Simulation summary

Formula & Case & Method & Remark & Ru 3d5/2 core-level binding energy (CLBE, Fermi-level reference, aligned to one measured peak) [eV] & Ru 3d5/2 binding energy shift relative to the substrate peak [eV] \\
\hline
adsorbate-free Ru(0001) & surface Ru atom (bonded to H and 9 Ru; level with the adsorbate-free surface's top heavy atom; one of 6 alike) beside reacted GeH4 (split into GeH (on Ru) and 3 × H (on Ru)), coverage = 0.99/nm2 & PBEsol ΔSCF on r2SCAN+rVV10 geometries & its lab check passed, but had no case like this; other products may be lower & 279.71 & -0.28 \\